Simulation summary

compound, case, functional, remark, result
Ga-Zn-O in the amorphous phase (Ga:Zn at. ratio 5:1), "O atom (bonded to 1 Ga and 2 Zn at 1.82 to 1.94 Å), defect-free, quenched sample 7", r2SCAN with semicore states, such values missed their lab check; a learned potential made the glass, ¹⁷O quadrupolar coupling constant C_Q 4.75 MHz
amorphous In-Zn oxide (In:Zn = 2:1), "O atom (bonded to 2 In and 2 Zn at 1.97 to 2.18 Å), defect-free, quenched sample 6", r2SCAN with semicore states, such values missed their lab check; a learned potential made the glass, ¹⁷O quadrupolar coupling constant C_Q -2.40 MHz
a-InGaZnO (In:Ga:Zn = 3:2:1), "O atom (bonded to 2 In and 1 Ga; 3.70 Å from the defect) at interstitial H (charge -1; as a hydroxyl; nearest metals Ga at 2.5 Å, In at 2.6 Å, Zn at 2.6 Å, Zn at 3.0 Å and In at 3.1 Å)", LAK on r2SCAN geometries, "such values missed their lab check; a learned potential made the glass; it may ionize in a larger cell; metals trap two of the electrons, and in HSE06 such forms are almost never as stable as charge +1; includes a lasting rearrangement of the glass", ¹⁷O quadrupolar coupling constant C_Q 4.45 MHz
a-InGaZnO (In:Ga:Zn = 2:3:1), "O atom (bonded to 1 In and 2 Ga at 1.85 to 2.22 Å), defect-free, quenched sample 8", LAK on r2SCAN geometries, such values missed their lab check; a learned potential made the glass, ¹⁷O quadrupolar coupling constant C_Q 4.17 MHz
amorphous InGaZnO4 of low density (5.24 g/cm³), "O atom (bonded to 1 In, 1 Ga and 2 Zn; to 2 In, 1 Ga and 1 Zn without the defect; 3.13 Å from the defect) at an O vacancy (charge +2; the missing O was bonded to 1 In, 1 Ga and 1 Zn; nearest metals Zn at 1.8 Å, In at 2.3 Å, Ga at 2.5 Å, Ga at 3.5 Å and In at 4.0 Å)", DFT-r2SCAN, such values missed their lab check; a learned potential made the glass; includes a lasting rearrangement of the glass, ¹⁷O quadrupolar coupling constant C_Q -2.67 MHz; electric-field-gradient (EFG) asymmetry η 0.13
Ga-Zn-O in the amorphous phase (Ga:Zn at. ratio 1:2), "O atom (bonded to 2 Ga and 1 Zn at 1.84 to 1.97 Å), defect-free, quenched sample 6", r2SCAN with semicore states, such values missed their lab check; a learned potential made the glass, ¹⁷O quadrupolar coupling constant C_Q 5.72 MHz
In-Ga-O in the amorphous phase (In:Ga at. ratio 1:1), "O atom (bonded to 2 In and 1 Ga; 3.39 Å from the defect) at interstitial H (charge -1; as H on metal; nearest metals In at 1.8 Å, In at 2.0 Å, Ga at 3.1 Å, Ga at 3.5 Å and Ga at 3.7 Å)", LAK on r2SCAN geometries, such values missed their lab check; a learned potential made the glass; usually not the lowest form at this charge, ¹⁷O quadrupolar coupling constant C_Q 4.97 MHz
amorphous Ga-Zn oxide (Ga:Zn = 1:1), "O atom (bonded to 1 Ga and 3 Zn; 3.12 Å from the defect) at an O vacancy with one H 2.2 Å away (charge -1; as H on metal; the missing O was bonded to 1 Ga and 3 Zn; the metals nearest to the vacant site are Zn at 1.5 Å, Zn at 1.9 Å, Zn at 2.1 Å, Ga at 2.3 Å and Ga at 3.4 Å)", LAK on r2SCAN geometries, "such values missed their lab check; a learned potential made the glass; the structure isn't a minimum in HSE06; metals trap two of the electrons; the sign means little, as η is near 1", ¹⁷O quadrupolar coupling constant C_Q -1.99 MHz
amorphous In-Ga-Zn oxide (In:Ga:Zn = 1:3:6), "O atom (bonded to 1 Ga and 3 Zn; 2.96 Å from the defect) at an O vacancy with one H 3.6 Å away (charge -1; as H on metal; the missing O was bonded to 4 Zn; the metals nearest to the vacant site are Zn at 1.6 Å, In at 1.6 Å, Zn at 1.9 Å, Zn at 3.3 Å and Zn at 3.5 Å)", LAK on r2SCAN geometries, "such values missed their lab check; a learned potential made the glass; metals trap two of the electrons, and in HSE06 such forms are almost never as stable as charge +1; the sign means little, as η is near 1", ¹⁷O quadrupolar coupling constant C_Q -1.94 MHz
Ga₂O₃ in the amorphous state, "O atom (bonded to 3 Ga at 1.78 to 1.92 Å), defect-free, quenched sample 5", r2SCAN with semicore states, such values missed their lab check; a learned potential made the glass, ¹⁷O quadrupolar coupling constant C_Q 5.33 MHz
In-Ga-O in the amorphous phase (In:Ga at. ratio 2:1), "O atom (bonded to 2 In and 1 Ga; to 3 In and 1 Ga without the defect; 3.56 Å from the defect) at interstitial H (charge -1; as a hydroxyl; nearest metals Ga at 2.4 Å, In at 2.5 Å, In at 2.6 Å, In at 2.6 Å and In at 2.9 Å)", HSE06 on r2SCAN geometries, "such values missed their lab check; a learned potential made the glass; it may ionize in a larger cell; metals trap two of the electrons, and in HSE06 such forms are almost never as stable as charge +1", ¹⁷O quadrupolar coupling constant C_Q 4.47 MHz
a-InGaZnO (In:Ga:Zn = 1:3:2), "O atom (bonded to 1 Ga and 2 Zn; 3.14 Å from the defect) at interstitial H (charge -1; as H on metal; nearest metals Zn at 1.8 Å, In at 2.0 Å, Zn at 2.0 Å, Ga at 3.1 Å and Zn at 3.6 Å)", HSE06 on r2SCAN geometries, such values missed their lab check; a learned potential made the glass; usually not the lowest form at this charge; includes a lasting rearrangement of the glass, ¹⁷O quadrupolar coupling constant C_Q 5.26 MHz
a-InGaZnO (In:Ga:Zn = 2:1:1), "O atom (bonded to 1 In, 1 Ga and 1 Zn; to 1 In, 1 Ga and 2 Zn without the defect; 2.63 Å from the defect) at an O vacancy (charge +2; the missing O was bonded to 3 In and 1 Zn; nearest metals In at 2.2 Å, In at 2.4 Å, In at 2.4 Å, Zn at 2.9 Å and Ga at 3.5 Å)", LAK on r2SCAN geometries, such values missed their lab check; a learned potential made the glass; includes a lasting rearrangement of the glass, ¹⁷O quadrupolar coupling constant C_Q 4.86 MHz
amorphous In-Ga oxide (In:Ga = 1:2), "O atom (bonded to 3 Ga; 2.37 Å from the defect) at an O vacancy (charge 0; the missing O was bonded to 3 Ga; nearest metals Ga at 1.4 Å, Ga at 1.6 Å, Ga at 2.3 Å, In at 3.2 Å and In at 3.7 Å)", HSE06 on r2SCAN geometries, such values missed their lab check; a learned potential made the glass; includes a lasting rearrangement of the glass, ¹⁷O quadrupolar coupling constant C_Q 5.62 MHz
a-InGaZnO (In:Ga:Zn = 10:1:1), "O atom (bonded to 2 In, 1 Ga and 1 Zn at 1.91 to 2.40 Å), defect-free, quenched sample 7", r2SCAN with semicore states, such values missed their lab check; a learned potential made the glass, ¹⁷O quadrupolar coupling constant C_Q -2.43 MHz
a-InGaZnO (In:Ga:Zn = 1:4:1), "O atom (of a hydroxyl; neighbours Ga at 2.08 Å (which has 5 O), Ga at 2.12 Å (5 O), In at 2.28 Å (3 O); H at 0.974 Å; 0.97 Å from the defect) at interstitial H (charge -1; as a hydroxyl; nearest metals Ga at 2.4 Å, Ga at 2.5 Å, In at 2.5 Å, Ga at 3.3 Å and Ga at 3.5 Å)", DFT-r2SCAN, "such values missed their lab check; a learned potential made the glass; the structure isn't a minimum in HSE06; metals trap two of the electrons, and in HSE06 such forms are almost never as stable as charge +1; includes a lasting rearrangement of the glass", ¹⁷O quadrupolar coupling constant C_Q -6.51 MHz; electric-field-gradient (EFG) asymmetry η 0.16
a-InGaZnO (In:Ga:Zn = 4:1:1), "O atom (bonded to 3 In and 1 Ga at 1.95 to 2.20 Å), defect-free, quenched sample 5", r2SCAN with semicore states, such values missed their lab check; a learned potential made the glass, ¹⁷O quadrupolar coupling constant C_Q 2.87 MHz
In-Ga-O in the amorphous phase (In:Ga at. ratio 3:1), "O atom (bonded to 4 In at 2.16 to 2.32 Å), defect-free, quenched sample 6", r2SCAN with semicore states, such values missed their lab check; a learned potential made the glass, ¹⁷O quadrupolar coupling constant C_Q 2.61 MHz
Ga-Zn-O in the amorphous phase (Ga:Zn at. ratio 2:1), "O atom (bonded to 2 Ga and 1 Zn at 1.83 to 1.91 Å), defect-free, quenched sample 3", r2SCAN with semicore states, such values missed their lab check; a learned potential made the glass, ¹⁷O quadrupolar coupling constant C_Q 6.70 MHz
a-InGaZnO (In:Ga:Zn = 1:2:1), "O atom (bonded to 2 Ga and 1 Zn; 3.33 Å from the defect) at interstitial H (charge +1; as a hydroxyl; nearest metals Ga at 2.5 Å, Ga at 2.5 Å, Zn at 2.9 Å, In at 3.0 Å and In at 4.0 Å)", DFT-r2SCAN, "such values missed their lab check; a learned potential made the glass; includes a lasting rearrangement of the glass; the sign means little, as η is near 1", ¹⁷O quadrupolar coupling constant C_Q -4.89 MHz; electric-field-gradient (EFG) asymmetry η 0.99
In-Zn-O in the amorphous phase (In:Zn at. ratio 1:5), "O atom (bonded to 4 Zn; 2.82 Å from the defect) at an O vacancy holding two H (charge +2; as one H on metal and a hydroxyl; the missing O was bonded to 4 Zn; nearest metals Zn at 1.7 Å, Zn at 2.0 Å, Zn at 2.2 Å, Zn at 2.6 Å and In at 3.1 Å)", HSE06 on r2SCAN geometries, such values missed their lab check; a learned potential made the glass; includes a lasting rearrangement of the glass, ¹⁷O quadrupolar coupling constant C_Q -2.62 MHz
In-Ga-O in the amorphous phase (In:Ga at. ratio 1:5), "O atom (bonded to 1 In and 2 Ga; 3.06 Å from the defect) at interstitial H (charge +1; as a hydroxyl; nearest metals Ga at 2.3 Å, Ga at 2.5 Å, Ga at 2.6 Å, Ga at 2.7 Å and Ga at 2.9 Å)", DFT-r2SCAN, such values missed their lab check; a learned potential made the glass, ¹⁷O quadrupolar coupling constant C_Q 5.87 MHz; electric-field-gradient (EFG) asymmetry η 0.36
In-Zn-O in the amorphous phase (In:Zn at. ratio 1:3), "O atom (bonded to 2 In and 2 Zn; 3.39 Å from the defect) at an O vacancy with one H 3.7 Å away (charge -1; as H on metal; the missing O was bonded to 4 Zn; the metals nearest to the vacant site are Zn at 1.3 Å, Zn at 1.7 Å, Zn at 1.7 Å, Zn at 2.8 Å and In at 3.3 Å)", LAK on r2SCAN geometries, "such values missed their lab check; a learned potential made the glass; it may ionize in a larger cell; metals trap two of the electrons, and in HSE06 such forms are almost never as stable as charge +1; includes a lasting rearrangement of the glass", ¹⁷O quadrupolar coupling constant C_Q -1.21 MHz
amorphous In-Zn oxide (In:Zn = 5:1), "O atom (bonded to 4 In at 2.07 to 2.22 Å), defect-free, quenched sample 7", r2SCAN with semicore states, "such values missed their lab check; a learned potential made the glass; the sign means little, as η is near 1", ¹⁷O quadrupolar coupling constant C_Q 2.44 MHz